We ran HSE06 on r2SCAN geometries on an O atom (bonded to 2 Ga and 1 Zn; 3.91 Å from the defect) at an O vacancy holding one H (charge -1; as H on metal; the missing O was bonded to 1 Ga and 3 Zn; nearest metals Ga at 1.7 Å, Zn at 1.8 Å, Zn at 2.1 Å, Ga at 3.7 Å and In at 3.7 Å) in amorphous InGaZnO4 of low density (4.75 g/cm³) (remark: such values missed their lab check; a learned potential made the glass; it may ionize in a larger cell; metals trap two of the electrons, and in HSE06 such forms are almost never as stable as charge +1) and found that its C_Q(¹⁷O) is -4.27 MHz.